Computed values

| formula | case | functional | remark | ¹¹⁵In NMR quadrupolar coupling parameter C_Q [MHz] |
|---|---|---|---|---|
| amorphous In-Ga-O with In:Ga = 3:1 | In atom (bonded to 5 O at 2.07 to 2.13 Å), no defects, quench #6 | r2SCAN with semicore states | such values missed their lab check, which had only other elements; a learned potential made the glass | 252 |